Calculated properties

* B₂GaAl₂N₅ (I4̄m2, #119): HISS theoretical smallest direct gap 5.160 eV
* Ga₅PSb₄ (Cm, #8): r²SCAN hole mass (harmonic mean over directions) 0.077 m_e
* Fe6ZnGe (P4/mmm), +1.6% biaxial strain in the (001) plane: PBEsol volume 12 Å³ per atom
* CoNi₂Ga (P4/mmm, #123), in the PtNi₂Ga lattice: mBEEF magnetic moment 0.6 μB per atom